Calculated properties

Formula; Space group; Method; Average distance from Ge to its 9 nearest neighbors [Å]
monoclinic Sc2Al3Ge2; C2/m; r2SCAN; 2.749
orthorhombic Nb2WSiGe; Pmc21; r2SCAN; 2.644